First-principles data

Compound, Theory, Remark, Result, experiment
Ni(001) on top of rutile-type TiO2(101), r2SCAN+rVV10, this method failed a lab check: a work of adhesion's change between two substrates, interfacial work of separation 1.81 J m-2; W_adh (upper limit 2 × metal surface energy) 1.81 J m-2; Young's contact angle 112 degrees, "Ni on TiO2: work of adhesion 1.76 J/m² (liquid metal, sessile drop)"
rhombohedral NdAlO3(11-20)/tetragonal CuGaS2(110), r2SCAN+rVV10, -, interfacial work of separation 0.724 J m-2; shortest distance across the interface 1.94 Å; potential step due to the interface dipole -1.10 eV, -
I4/mcm Pt3Ge(112) on P-4m2 Ga2AsP(100) [zincblende (110)], r2SCAN+rVV10, this method failed a lab check: work of separation, interfacial work of separation 2.06 J m-2, -
delafossite PtCoO2(01-12)/orthorhombic ZnSb(010), r2SCAN+rVV10, this method failed a lab check: work of separation, interfacial work of separation 1.44 J m-2, -
"orthorhombic CuTe(001)/chalcopyrite CaGeN2(100), coincidence cell 2", r2SCAN+rVV10, this method failed a lab check: work of separation, interfacial work of separation 0.460 J m-2, -
CsCl-type HoRh(110)/hexagonal WC(10-10), r2SCAN+rVV10, -, interfacial work of separation 3.93 J m-2; shortest distance across the interface 2.02 Å; contact potential Vc -1.77 eV, -
"body-centered cubic Li(100)/hexagonal NbSi2(10-10), coincidence cell 3", r2SCAN+rVV10, -, interfacial work of separation 2.23 J m-2; shortest distance across the interface 2.39 Å; contact potential Vc -1.40 eV, -
cubic NiMnSb(100)/tetragonal SnF4(001), r2SCAN+rVV10, this method failed a lab check: work of separation, interfacial work of separation 1.00 J m-2, -